Rb2P3N3 (Fmmm) by PBEsol (remark: doubtful: the gap is so narrow that the bands may be inverted) => me* 0.15 m_0
W₃Si₄ (I4/mmm, tetragonal) by PET-OMat-S (machine-learned potential) => formation enthalpy -0.3 eV atom⁻¹
wurtzite ZnO (P63mc), -1% biaxial strain in the (10-10) plane by PBEsol+U => lowest ω_opt(Γ) (< 0 if imaginary) 97.18 1/cm
LaAuCuGa (R3m, rhombohedral), on the lattice of LaNiCuGa by r2SCAN+rVV10 => calculated band gap 0.0 eV
Mg₂Zn₃SSe₄ (R3m, rhombohedral), -1.6% biaxial strain in the (10-10) plane by PBE0 => V/N 23 A^3/atom
Sc₃Bi₂ (R3̄m, rhombohedral) by HISS => V/N 27 A^3/atom
MgZrTeO₆ (P312, trigonal), +1% biaxial strain in the (11-20) plane by HSE06 => calculated minimum direct band gap 4.364 eV, strain energy Es 1.307 meV/atom, mean in-plane normal stress in the tension-positive convention 1.685 GPa
RuTiAl (I4mm) by LDA => mean density of states in a window of roughly ±0.4 eV centred on EF 0.923 states/eV per atom, maximum atom-resolved spin moment 0.000 Bohr magnetons
rock salt InTe, -1.2% biaxial strain in the (111) plane by PBEsol => lowest ω_opt(Γ) (< 0 if imaginary) 91.60 1/cm
MgZnMo2N4 (P-3m1) by r²SCAN => harmonic average of the effective mass of holes over crystal directions 0.653 m_0
KNaTeBr₆ (P312, trigonal) by r²SCAN => calculated band gap 2.8 eV
SnPtS2Se2 (C2/m) by HSE06 => calculated minimum direct band gap 1.662 eV
Pd₃Se₂ (R32, rhombohedral), at 7.5 GPa by MGGAC => mean density of states in a window of roughly ±0.2 eV centred on EF 0.349 states/eV per atom
Ta₃Si (I4/mmm, tetragonal) by N12 (remark: doubtful) => mean Fermi velocity ⟨vF⟩ 3.034 10⁵ m/s
NiGe2 (Pnnm) by PBEsol+DMFT => max. long-lived d moment (PM state) 0.041 Bohr magnetons, max. instantaneous d moment 0.995 Bohr magnetons, quasiparticle mass renormalization 1.095
GaAl₂NAs₂ (Cm, monoclinic) by HSE12 => V/N 19 A^3/atom
Ag2LaYSe4 (P2/m) by r²SCAN => mean electronic dielectric constant ε∞ 7.824, directionally averaged long-wavelength refractive index 2.797
ZrVS3Se (P3m1) by PBEsol+DMFT => max. long-lived d moment (PM state) 0.938 Bohr magnetons, max. instantaneous d moment 1.957 Bohr magnetons, quasiparticle mass renormalization 1.889
TiAg (Pmma) by PBEsol => mean density of states in a window of roughly ±0.2 eV centred on EF 1.123 states/eV per atom, mean Fermi velocity ⟨vF⟩ 3.013 10⁵ m/s, spin polarization near EF -5.12 %, maximum atom-resolved spin moment 0.357 Bohr magnetons
CaMgAgGa (F-43m) by PET-OMAD-S (machine-learned potential) (remark: without LO-TO splitting) => highest Γ-point phonon frequency 218 1/cm
RhPtZnGa (Pmmm, orthorhombic) by HSE06 => ΘD (elastic) 339.0 K
Li₂SnGeBr₆ (R3, rhombohedral) by PBEsol => calculated density 4.161 g/cm3, nearest-neighbor distance averaged over all atoms 2.668 angstrom, lattice constant a 7.048 angstrom, lattice parameter c 19.05 angstrom, avg. NN distance at the Li site (6 neighbors) 2.728 angstrom
Na₂BiOF₅ (I4mm, tetragonal) by LDA => calculated minimum direct band gap 1.874 eV
MgCu (Cmcm, orthorhombic) by LDA => V/N 15 A^3/atom